Simulation summary

[DFT (PBEsol)] tungsten trisulphide (Imma, No. 74): crystal density = 6.180 g/cm3, average nearest-neighbor distance = 2.295 Å, lattice constant a = 6.711 Å, cell parameter along the b axis = 8.148 Å, unit-cell parameter c = 5.504 Å, avg. NN distance at the S site (2 neighbors) = 2.314 Å
[DFT (r2SCAN)] Pb2HfSnO6 (P4mm, No. 99), ordering with P4mm symmetry, 67% of pairs unlike: crystal density = 9.622 g/cm3, average nearest-neighbor distance = 2.143 Å